{"compound": "monoclinic RbBSe3", "space_group": "P2_1/c", "system": "missing B atom, in the growth that favours it most", "method": "r2SCAN+rVV10 with HSE06 band edges", "remark": "further charges may be stable", "formation energy with Fermi level at valence band top (charge +1) [eV]": 1.10, "formation energy with Fermi level at valence band top (charge 0) [eV]": 1.28, "formation energy with Fermi level at valence band top (charge -1) [eV]": 2.23, "formation energy with Fermi level at valence band top (charge -2) [eV]": 4.07, "formation energy with Fermi level at valence band top (charge -3) [eV]": 6.19}
{"compound": "BAs", "space_group": "F-43m", "system": "Si migration by the vacancy mechanism, zinc-blende, on B's site, paired with a vacancy of B, charge -2", "method": "DFT-HSE06", "migration barrier (in all three dimensions) [eV]": 3.80, "top of the highest hop in which the guest moves [eV]": 1.77}
{"compound": "L12 Mn3Ge", "space_group": "Pm-3m", "system": "dilute Ru solute", "method": "DFT-r2SCAN", "remark": "it replaces Mn; with a chemical potential of -0.05 eV for the replaced atom", "heat of solution from its element [eV]": -0.41}
{"compound": "4H-SnS2", "space_group": "P63mc", "system": "Fe on Sn's site", "method": "r2SCAN+rVV10 with HSE06 band edges", "transition level above valence band (+1/0) [eV]": 0.49, "transition level below conduction band (+1/0) [eV]": 1.66, "transition level above valence band (0/-1) [eV]": 1.45, "transition level below conduction band (0/-1) [eV]": 0.71}
{"compound": "tetragonal Ru-Ga compound RuGa3", "space_group": "P4_2/mnm", "system": "Ge-for-Ga substitution, site 8j at 0.35 0.35 0.27", "method": "DFT-HSE06", "remark": "further charges may be stable", "transition level above valence band (+1/0) [eV]": 0.80, "transition level below conduction band (+1/0) [eV]": 0.00}
{"compound": "titanite-type CaGe2O5", "space_group": "C2/c", "system": "interstitial H", "method": "DFT-HSE06", "transition level above valence band (+1/-1) [eV]": 4.24, "transition level below conduction band (+1/-1) [eV]": 0.39}
{"compound": "orthorhombic Sr3Al2Si2 (strontium aluminum silicide)", "space_group": "Immm", "system": "(011) facet, terminated by Sr over Sr and Si", "method": "DFT-r2SCAN", "work function [eV]": 2.85}
{"compound": "trigonal Sr3Mg2Cu2As4 (strontium magnesium copper arsenide)", "space_group": "P-3m1", "system": "(10-12) facet, terminated by half a layer of Sr over Cu, from the bulk band edges", "method": "DFT-r2SCAN", "electron affinity [eV]": 2.03}
{"compound": "C15 ZrFe2", "system": "neutral missing Fe atom, Fe-rich", "method": "DFT-r2SCAN", "formation energy [eV]": 3.00}
{"compound": "monoclinic Pd(SeO3)2", "space_group": "P2_1/c", "system": "(001) facet, terminated by half a layer of O over half a layer of O and Se", "method": "DFT-r2SCAN", "filled surface states above valence top [eV]": 0.51, "empty surface states below conduction bottom [eV]": 0.76, "tensile surface stress averaged over directions [N/m]": 0.6}
{"compound": "Ni2TiIn", "space_group": "Fm-3m", "system": "(111) surface, ending in half a plane of Ni over Ti and, on the other side, ending in half a plane of Ni over In", "method": "DFT-r2SCAN", "mean surface energy [J/m²]": 1.97, "mean tensile surface stress averaged over directions [N/m]": 2.3}
{"compound": "orthorhombic tantalum(V) nitride", "space_group": "Cmcm", "system": "Cr-for-Ta substitution, site 8f at 0 0.13 0.56", "method": "r2SCAN with HSE06 band edges", "transition level above valence band (+1/0) [eV]": 0.78, "transition level below conduction band (+1/0) [eV]": 1.46, "transition level above valence band (0/-1) [eV]": 1.00, "transition level below conduction band (0/-1) [eV]": 1.24, "transition level above valence band (-1/-2) [eV]": 1.30, "transition level below conduction band (-1/-2) [eV]": 0.94}
{"compound": "monoclinic ZnTi(BO3)2", "space_group": "P2_1/c", "system": "Al-for-Ti substitution", "method": "DFT-HSE06", "remark": "further charges may be stable", "transition level above valence band (0/-1) [eV]": 0.80, "transition level below conduction band (0/-1) [eV]": 3.59}
{"compound": "tetragonal TaMoC (tantalum molybdenum carbide)", "space_group": "P4/nmm", "system": "(100) facet, terminated by TaMoC over TaMoC", "method": "DFT-r2SCAN", "work function [eV]": 3.86}
{"compound": "hexagonal Sc3AgAl3Si2 (scandium silver aluminum silicide)", "space_group": "P-62m", "system": "(11-20) facet, terminated by Al over 2 Sc and, on the other side, terminated by 2 Al over AgSi2", "method": "DFT-r2SCAN", "mean surface energy [J/m²]": 1.39, "mean tensile surface stress averaged over directions [N/m]": 1.0}
{"compound": "tetragonal Mn5Si2 (manganese silicide)", "space_group": "P4_12_12", "system": "(100) facet, terminated by Mn over Si", "method": "DFT-r2SCAN", "surface energy [J/m²]": 1.72}
{"compound": "benitoite-type BaSi4O9", "system": "missing O atom, site 12l at 0.11 0.44 0.11", "method": "DFT-HSE06", "remark": "further charges may be stable", "emission width at 300 K (electron capture at charge +1) [eV]": 0.92}
{"compound": "orthorhombic SrCu2O3 (strontium copper oxide)", "space_group": "Cmmm", "system": "neutral missing Cu atom, Cu-rich", "method": "DFT-r2SCAN", "formation energy [eV]": 2.00}
{"compound": "monoclinic YCuSe2 (yttrium copper selenide)", "space_group": "P2/m", "system": "Y interstitial", "method": "DFT-HSE06", "remark": "further charges may be stable", "transition level above valence band (+3/+2) [eV]": 0.95, "transition level below conduction band (+3/+2) [eV]": 0.66, "transition level above valence band (+2/+1) [eV]": 1.50, "transition level below conduction band (+2/+1) [eV]": 0.11, "transition level above valence band (+1/0) [eV]": 1.58, "transition level below conduction band (+1/0) [eV]": 0.02}
{"compound": "La2PS", "space_group": "P4/mmm", "system": "(110) surface, ending in La2PS over La2PS", "method": "r2SCAN+rVV10", "surface energy [J/m²]": 0.83}
{"compound": "HgCdAsBr", "space_group": "Pmma", "method": "r2SCAN+rVV10", "layer electron affinity [eV]": 3.93, "layer thickness between outermost nuclei [Å]": 9.38, "layer spacing in the crystal [Å]": 9.44, "shortest contact between layers [Å]": 3.29}
{"compound": "Y5Ge6", "space_group": "Cmmm", "system": "(010) surface, ending in Y over Ge", "method": "DFT-r2SCAN", "work function [eV]": 2.52}
{"compound": "hexagonal Sc3IrZn3Ge2 (scandium iridium zinc germanide)", "space_group": "P-62m", "system": "(10-10) facet, terminated by Sc over Ge", "method": "DFT-r2SCAN", "tensile surface stress averaged over directions [N/m]": 0.7}
{"compound": "aluminum nitride", "system": "N interstitial paired with a Si-for-Al substitution", "method": "DFT-HSE06", "remark": "the host may rearrange around Si_Al–N_i(-2); shallow levels aren't counted", "lowest stable charge [e]": -2}
{"compound": "Al0.746Au0.254", "space_group": "Fm-3m", "system": "substitutionally disordered alloy", "method": "DFT-r2SCAN", "mixing energy [meV/atom]": -134.9, "interaction parameter [eV per shared site]": -0.712, "density [g/cm³]": 7.21, "volume above Vegard's law [%]": -1.0}
{"compound": "cubic In3GaP4 (indium gallium phosphide)", "space_group": "P-43m", "system": "P interstitial", "method": "DFT-HSE06", "transition level above valence band (+1/0) [eV]": 1.12, "transition level below conduction band (+1/0) [eV]": 0.45, "transition level above valence band (0/-1) [eV]": 1.38, "transition level below conduction band (0/-1) [eV]": 0.19}
{"compound": "Pd4AgBi", "space_group": "C2/m", "system": "Pd migration by the vacancy mechanism, path: the easiest that leads in all three directions", "method": "r2SCAN on a learned potential's paths", "migration barrier in all three directions [eV]": 1.03}
{"compound": "rutile magnesium fluoride", "system": "Cu interstitial, in the growth that favours it most", "method": "r2SCAN with HSE06 band edges", "formation energy with Fermi level at valence band top (charge +3) [eV]": -4.95, "formation energy with Fermi level at valence band top (charge +2) [eV]": -4.82, "formation energy with Fermi level at valence band top (charge +1) [eV]": -1.45, "formation energy with Fermi level at valence band top (charge 0) [eV]": 6.25, "formation energy with Fermi level at valence band top (charge -1) [eV]": 14.00}
{"compound": "tetragonal Sc2Mg2CuAu2Zn", "space_group": "P-4m2", "system": "(001) facet, terminated by half a layer of AuZn over ScMg", "method": "DFT-r2SCAN", "outer atoms move out from slab middle (Au) [Å]": -0.18, "outer atoms move out from slab middle (Zn) [Å]": 0.03}
{"compound": "AgCd2GaS4", "space_group": "Pmn21", "system": "Ag on Cd's site, in the growth that favours it most", "method": "r2SCAN with HSE06 band edges", "formation energy with Fermi level at valence band top (charge +2) [eV]": 1.32, "formation energy with Fermi level at valence band top (charge +1) [eV]": 0.83, "formation energy with Fermi level at valence band top (charge 0) [eV]": 0.69, "formation energy with Fermi level at valence band top (charge -1) [eV]": 1.43}
{"compound": "Bi2(CO3)3", "space_group": "I213", "system": "neutral O vacancy, site 24c at 0.0 0.13 0.27, O-rich", "method": "DFT-r2SCAN", "unrelaxed formation energy [eV]": 4.71, "change of net moment [μB]": 0.0}
{"compound": "monoclinic BaCaCrF7 (barium calcium chromium fluoride)", "space_group": "P2/c", "system": "(001) facet, terminated by 3 F over Ba", "method": "r2SCAN+U", "moment within spheres of topmost atoms (Cr) [μB]": 2.36}